Calculated properties

NiSi (nickel monosilicide) in Pnma, platinum substitutional on nickel by DFT (r2SCAN) → ΔV_rel, 192-site supercell 7.0 Å3, minimum interatomic distance between the defect atom and Si 2.36 angstrom, QTAIM charge of the Pt defect atom -1.71 e
PtAl2 in Fm-3m, N trapped at a vacancy of Al, N next to 4 Al, one Pt atom moved from its own site to a site of Al by DFT (r2SCAN) (remark: rough, from a coarse k-mesh) → Ω_rel -11.8 Å3
step in which adsorbed Al(C2H5)3 and adsorbed RhCl3 react to give adsorbed Al(C2H5)3Cl and adsorbed RhCl2 on Al/Rh-terminated RhAl(110) by harmonic transition-state theory on rev-vdW-DF2 (remark: this method missed its lab check on barriers; only an estimate, as no saddle converged) → log10 k_fwd (s⁻¹ per site, unit coverages) at 200 °C 4.6, log10 k_fwd (s⁻¹ per site, unit coverages) at 300 °C 5.7, log10 k_fwd (s⁻¹ per site, unit coverages) at 400 °C 6.5, lg(k_rev/s⁻¹) at 300 °C, site-normalised, unit coverages 2.8
gas-phase dissociative ionization e⁻ + Si(OH)(OEt)3 → Si(OH)(OEt)2⁺ + OEt + 2 e⁻ by B2GP-PLYP-D3(BJ)//ωB97X-D3(BJ) (remark: not checked against measurements; a structure keeps a stray imaginary mode) → thermodynamic threshold energy at 0 K 11.28 eV
pristine W(110), reaction [C4H10O3P]H* + HfCp(NMe2)3 → [C4H10O3P]Hf(C5H5)(NMe2)2* + HNMe2 (HfCp(NMe2)3 = (cyclopentadienyl)tris(dimethylamido)hafnium) at a full inhibitor layer of butylphosphonic acid (bound by BuPO3H2 → PC4H10O3* + ½ H2; 5.4 per nm²), less one molecule per cell,, cell footprint 1.48 nm² by r2SCAN+rVV10 (remark: an unconfirmed saddle; the reference layer relaxed to a lower form) → q_B(reacting O, TS) from Bader charge analysis -1.49 e, q_B(reacting H, TS) from Bader charge analysis 0.59 e, q_B(reacting Hf, TS) from Bader charge analysis 2.34 e, q_B(reacting N, TS) from Bader charge analysis -1.24 e
bare RuAl(110) surface, B atom (in B2H4; bonded to 3 H and B, and to Ru of the surface) of reacted B2H6 (split into B2H4 (on Ru) and 2 × H (on Ru)), 1.00 nm⁻² coverage by r2SCAN ΔSCF on r2SCAN+rVV10 geometries (remark: its lab check passed, but had no case like this; other products may be lower) → B 1s core-level binding energy relative to E_F (calibrated against one experimental peak) 188.17 eV
a shorted capacitor of wurtzite AlN (0001) between Rh(111) electrodes, 8 cation planes thick, fcc Rh strained to fit the film, abrupt single-domain model by PBEsol on r2SCAN+rVV10 geometries (remark: not checked against measurements) → out-of-plane electric field in the film (negative when opposite to the polarization) -0.3 MV/cm
Rh (rhodium) in Fm-3m, boron interstitial, preferred site, B with 6 Rh nearest neighbors, B2H6 as B source and H2 as by-product by r2SCAN+rVV10 on rescaled r2SCAN geometries (remark: the same calculation in r2SCAN missed its lab check on heats of solution) → dissolution energy neglecting zero-point vibrations -0.12 eV, heat of solution with the ZPE correction calculated in r2SCAN -0.45 eV